formula; system; method; highest harmonic vibrational frequency [cm^-1]
aqueous species Sn(HPO4)(OH)3(H2O)2⁻; "octahedral, singlet, ligand bound by 1 phosphoryl O, protonated at phosphoryl O; ligand, in any protonation state: phosphate"; B3LYP-D4/C-PCM with no outer waters; 3793